When ZnFeGaO4 (space group Imma) is calculated with r2SCAN+U shifted to the HSE06 gap, the long-wavelength refractive index is 2.02, the optical dielectric constant is 4.09, the index of refraction n for 589 nm light is 2.08, the long-wavelength birefringence is 0.032, the optical anisotropy Δn (589 nm) is 0.040 and the Abbe value is 23.
When Rb₂MnFeC₆N₆ (space group #166) is calculated with r2SCAN shifted to the HSE06 gap, the long-wavelength refractive index is 1.69, the optical dielectric constant is 2.86, the index of refraction n for 589 nm light is 1.72, the long-wavelength birefringence is 0.023, the optical anisotropy Δn (589 nm) is 0.025 and the Abbe value is 38.
When Rb3IrH6 (space group Fm-3m) is calculated with r2SCAN shifted to the HSE06 gap with spin–orbit coupling, the long-wavelength refractive index is 1.81, the optical dielectric constant is 3.26, the index of refraction n for 589 nm light is 1.85, the Abbe value is 29, the direct absorption onset at α = 1 μm⁻¹ is 4.96 eV and the calculated absorption onset relative to the band gap is 0.81 eV.
We ran r2SCAN+rVV10 shifted to the HSE06 gap on C30H28Cl2N4O2Pt (space group P-1) and found that its long-wavelength refractive index is 1.82, its optical dielectric constant is 3.30, its index of refraction n for 589 nm light is 1.87, its long-wavelength birefringence is 0.194, its optical anisotropy Δn (589 nm) is 0.231 and its Abbe value is 20.
When C13H12F2N2O4 (space group Pc) is calculated with r2SCAN+rVV10 shifted to the HSE06 gap, the long-wavelength refractive index is 1.74, the optical dielectric constant is 3.04, the index of refraction n for 589 nm light is 1.79, the long-wavelength birefringence is 0.360, the optical anisotropy Δn (589 nm) is 0.398 and the Abbe value is 24.
We ran r2SCAN+rVV10 shifted to the HSE06 gap on ScK₃S₃ (space group #12) and found that its long-wavelength refractive index is 1.86, its optical dielectric constant is 3.46, its index of refraction n for 589 nm light is 1.93, its long-wavelength birefringence is 0.077, its optical anisotropy Δn (589 nm) is 0.089 and its Abbe value is 18.
When hohmannite (Fe2O(SO4)2·8H2O) (space group P-1) is calculated with r2SCAN+U+rVV10 shifted to the HSE06 gap, the long-wavelength refractive index is 1.63, the optical dielectric constant is 2.65, the index of refraction n for 589 nm light is 1.66, the long-wavelength birefringence is 0.060, the optical anisotropy Δn (589 nm) is 0.073 and the Abbe value is 28. In the lab, it shows a refractive index of 1.643 (hohmannite, at 589 nm, triclinic).
When Sr2GaTiS5 (space group Cmc21) is calculated with r2SCAN shifted to the HSE06 gap, the long-wavelength refractive index is 2.26, the optical dielectric constant is 5.10, the index of refraction n for 589 nm light is 2.36, the long-wavelength birefringence is 0.096, the optical anisotropy Δn (589 nm) is 0.164 and the direct absorption onset at α = 1 μm⁻¹ is 2.46 eV.
We ran r2SCAN+U shifted to the HSE06 gap on NiCuTl₂F₆ (space group #123) and found that its long-wavelength refractive index is 1.88, its optical dielectric constant is 3.52, its index of refraction n for 589 nm light is 1.99, its long-wavelength birefringence is 0.120, its optical anisotropy Δn (589 nm) is 0.229 and its direct absorption onset at α = 1 μm⁻¹ is 2.19 eV.
When UOBr₂ (space group #8) is calculated with r2SCAN+rVV10 shifted to the HSE06 gap, the long-wavelength refractive index is 2.21, the optical dielectric constant is 4.88, the index of refraction n for 589 nm light is 2.43, the long-wavelength birefringence is 0.229, the optical anisotropy Δn (589 nm) is 0.506 and the direct absorption onset at α = 1 μm⁻¹ is 2.48 eV.
We ran r2SCAN+rVV10 shifted to the HSE06 gap on Mo₂WTe₄Se₂ (space group #156) and found that its long-wavelength refractive index is 3.79, its optical dielectric constant is 14.3, its index of refraction n for 589 nm light is 4.39, its long-wavelength birefringence is 0.840, its optical anisotropy Δn (589 nm) is 1.012 and its direct absorption onset at α = 1 μm⁻¹ is 1.36 eV.
We ran r2SCAN shifted to the HSE06 gap on TaY₃O₇ (space group #1) and found that its long-wavelength refractive index is 1.98, its optical dielectric constant is 3.92, its index of refraction n for 589 nm light is 2.01, its long-wavelength birefringence is 0.067, its optical anisotropy Δn (589 nm) is 0.070 and its Abbe value is 40.
We ran r2SCAN+U shifted to the HSE06 gap on Co₂CaBa₂O₆ (space group #166) and found that its long-wavelength refractive index is 1.94, its optical dielectric constant is 3.78, its index of refraction n for 589 nm light is 2.01, its long-wavelength birefringence is 0.226, its optical anisotropy Δn (589 nm) is 0.276 and its Abbe value is 20.
We ran r2SCAN+U shifted to the HSE06 gap on MnAg₂F₈ (space group #164) and found that its long-wavelength refractive index is 2.33, its optical dielectric constant is 5.45, its index of refraction n for 589 nm light is 3.04, its long-wavelength birefringence is 1.329, its optical anisotropy Δn (589 nm) is 2.576 and its direct absorption onset at α = 1 μm⁻¹ is 2.48 eV.
We ran r2SCAN shifted to the HSE06 gap with spin–orbit coupling on Bi₄Al₂Ba₃ (space group #15) and found that its long-wavelength refractive index is 3.77, its optical dielectric constant is 14.2, its index of refraction n for 589 nm light is 3.72, its long-wavelength birefringence is 0.256, its optical anisotropy Δn (589 nm) is 0.366 and its direct absorption onset at α = 1 μm⁻¹ is 0.38 eV.
When Tc₂CaBa₂N₆ (space group #12) is calculated with r2SCAN shifted to the HSE06 gap, the long-wavelength refractive index is 2.40, the optical dielectric constant is 5.78, the index of refraction n for 589 nm light is 2.56, the long-wavelength birefringence is 0.373, the optical anisotropy Δn (589 nm) is 0.430 and the Abbe value is 11.
When CdGdRbTe₃ (space group #63) is calculated with r2SCAN+rVV10 shifted to the HSE06 gap, the long-wavelength refractive index is 2.55, the optical dielectric constant is 6.50, the index of refraction n for 589 nm light is 2.84, the long-wavelength birefringence is 0.143, the optical anisotropy Δn (589 nm) is 0.237 and the direct absorption onset at α = 1 μm⁻¹ is 2.47 eV.
We ran r2SCAN+rVV10 shifted to the HSE06 gap on C₁₃H₉CuN₃O₃S₂ (space group #2) and found that its long-wavelength refractive index is 1.89, its optical dielectric constant is 3.57, its index of refraction n for 589 nm light is 1.98, its long-wavelength birefringence is 0.390, its optical anisotropy Δn (589 nm) is 0.451 and its direct absorption onset at α = 1 μm⁻¹ is 2.68 eV.
When Mn₃As₂O₈ (space group #14) is calculated with r2SCAN+U shifted to the HSE06 gap, the long-wavelength refractive index is 1.79, the optical dielectric constant is 3.22, the index of refraction n for 589 nm light is 1.82, the long-wavelength birefringence is 0.022, the optical anisotropy Δn (589 nm) is 0.023 and the Abbe value is 37.
When SnCrKSe₄ (space group #6) is calculated with r2SCAN+rVV10 shifted to the HSE06 gap, the long-wavelength refractive index is 2.70, the optical dielectric constant is 7.28, the index of refraction n for 589 nm light is 3.02, the long-wavelength birefringence is 0.414, the optical anisotropy Δn (589 nm) is 0.506 and the direct absorption onset at α = 1 μm⁻¹ is 1.60 eV.
We ran r2SCAN shifted to the HSE06 gap with spin–orbit coupling on C₈H₂₄Cl₄N₂Pb (space group #36) and found that its long-wavelength refractive index is 1.71, its optical dielectric constant is 2.91, its index of refraction n for 589 nm light is 1.75, its long-wavelength birefringence is 0.039, its optical anisotropy Δn (589 nm) is 0.056 and its Abbe value is 17.
We ran r2SCAN shifted to the HSE06 gap on HoPS₄ (space group #142) and found that its long-wavelength refractive index is 2.37, its optical dielectric constant is 5.60, its index of refraction n for 589 nm light is 2.48, its long-wavelength birefringence is 0.051, its optical anisotropy Δn (589 nm) is 0.059 and its Abbe value is 17.
When GaBr3 (space group P21/c) is calculated with r2SCAN+rVV10 shifted to the HSE06 gap, the long-wavelength refractive index is 1.88, the optical dielectric constant is 3.55, the index of refraction n for 589 nm light is 1.93, the long-wavelength birefringence is 0.019, the optical anisotropy Δn (589 nm) is 0.021 and the Abbe value is 26.
We ran r2SCAN+rVV10 shifted to the HSE06 gap on SnEuI₄ (space group #10) and found that its long-wavelength refractive index is 2.13, its optical dielectric constant is 4.55, its index of refraction n for 589 nm light is 2.23, its long-wavelength birefringence is 0.071, its optical anisotropy Δn (589 nm) is 0.095 and its direct absorption onset at α = 1 μm⁻¹ is 2.77 eV.
We ran r2SCAN+rVV10 shifted to the HSE06 gap on (C₆H₁₂N₁₀)Cl₂ (space group #2) and found that its long-wavelength refractive index is 1.81, its optical dielectric constant is 3.28, its index of refraction n for 589 nm light is 1.91, its long-wavelength birefringence is 0.530, its optical anisotropy Δn (589 nm) is 0.720 and its direct absorption onset at α = 1 μm⁻¹ is 3.18 eV.
When Zr₂ON₂ (space group #62) is calculated with r2SCAN shifted to the HSE06 gap, the long-wavelength refractive index is 3.05, the optical dielectric constant is 9.31, the index of refraction n for 589 nm light is 3.77, the long-wavelength birefringence is 0.129, the optical anisotropy Δn (589 nm) is 0.590 and the direct absorption onset at α = 1 μm⁻¹ is 1.28 eV.
We ran r2SCAN shifted to the HSE06 gap on InTlNa₂O₄ (space group #10) and found that its long-wavelength refractive index is 2.00, its optical dielectric constant is 3.99, its index of refraction n for 589 nm light is 2.08, its long-wavelength birefringence is 0.107, its optical anisotropy Δn (589 nm) is 0.120 and its direct absorption onset at α = 1 μm⁻¹ is 3.10 eV.
We ran r2SCAN+U shifted to the HSE06 gap on Zn2NiWO6 (space group P21/c) and found that its long-wavelength refractive index is 2.30, its optical dielectric constant is 5.30, its index of refraction n for 589 nm light is 2.40, its long-wavelength birefringence is 0.125, its optical anisotropy Δn (589 nm) is 0.150 and its Abbe value is 17.
When Na3Al(HPO4)(PO4)(OH) (space group C2/m) is calculated with r2SCAN shifted to the HSE06 gap, the long-wavelength refractive index is 1.52, the optical dielectric constant is 2.32, the index of refraction n for 589 nm light is 1.53, the long-wavelength birefringence is 0.021, the optical anisotropy Δn (589 nm) is 0.022 and the Abbe value is 85.
When IrPtZnO₆ (space group #163) is calculated with r2SCAN shifted to the HSE06 gap, the long-wavelength refractive index is 3.45, the optical dielectric constant is 11.9, the index of refraction n for 589 nm light is 2.33, the long-wavelength birefringence is 0.443, the optical anisotropy Δn (589 nm) is 1.224 and the direct absorption onset at α = 1 μm⁻¹ is 1.19 eV.
We ran r2SCAN+U shifted to the HSE06 gap on FeZnLi₄O₆ (space group #5) and found that its long-wavelength refractive index is 3.10, its optical dielectric constant is 9.60, its index of refraction n for 589 nm light is 2.30, its long-wavelength birefringence is 0.885, its optical anisotropy Δn (589 nm) is 0.565 and its direct absorption onset at α = 1 μm⁻¹ is 1.16 eV.
We ran r2SCAN+rVV10 shifted to the HSE06 gap on C₂H₈Br₂Si₂ (space group #61) and found that its long-wavelength refractive index is 1.72, its optical dielectric constant is 2.97, its index of refraction n for 589 nm light is 1.75, its long-wavelength birefringence is 0.135, its optical anisotropy Δn (589 nm) is 0.146 and its Abbe value is 40.